DFT results

compound & symmetry & case & functional & remark & κL (300 K, defect mass perturbation only) [W/m-K] \\
\hline
MgO & Fm-3m & Fe on Mg's site, charge +1, 5 unpaired electrons, no free-carrier scattering, 1e20 defects/cm³ & PBEsol (partly with r2SCAN force constants) + T-matrix and Boltzmann transport & the same calculation in r2SCAN missed its lab check on dopants that give free carriers; leaves out scattering by the defect's spin or reorientation & 47.2 \\